Calculated properties

We ran HSE06 hybrid DFT on a neutral Au vacancy (site 1 of 4) in Au4Ga3Sn3 (P3m1) (40-atom cell) and found that its density of states within about 0.4 eV of the Fermi level is 0.312 states/eV per atom.

When the neutral indium vacancy in Hf$_{3}$Fe$_{2}$In (P4/mmm) (24-atom host supercell) is calculated with DFT-LDA, the density of states within about 0.4 eV of the Fermi level is 0.827 states/eV per atom.

We ran HSE06 hybrid DFT on cadmium on the zinc site in Mo$_{3}$Zn (Pm$\bar{3}$n) (1-in-8 replacement) (remark: doubtful: the cell isn't fully relaxed) and found that its density of states within about 0.4 eV of the Fermi level is 0.458 states/eV per atom.

When titanium on the vanadium site in VRu$_{2}$Si (P4/mmm) (1-in-8 replacement) is calculated with HSE06 hybrid DFT (remark: doubtful), the density of states within about 0.4 eV of the Fermi level is 0.118 states/eV per atom, the spin polarisation near the Fermi level is 77.93 % and the net spin moment of the cell is 7.028 μB.

We ran r2SCAN+SOC on the neutral carbon vacancy (next to 6 Nb) in Nb$_{3}$TiC$_{2}$Sn$_{2}$ (P3m1) (32-atom host supercell) and found that its density of states within about 0.4 eV of the Fermi level is 0.532 states/eV per atom.

We ran r2SCAN meta-GGA on neutral interstitial carbon in Sr$_{2}$MgIn$_{7}$ (P$\bar{4}$m2) (30-atom host supercell) and found that its density of states within about 0.4 eV of the Fermi level is 0.303 states/eV per atom.

When Ti$_{6}$PtSn (Pm$\bar{3}$) is calculated with PBEsol+SOC, the density of states within about 0.4 eV of the Fermi level is 1.206 states/eV per atom.

When Se substituting for Sb (next to 2 B) in In2BSb3 (I-4m2) (1 in 15) is calculated with DFT (PBEsol) (remark: doubtful: a missing or small moment may come from starting with too little spin, or none), the density of states within about 0.4 eV of the Fermi level is 0.175 states/eV per atom.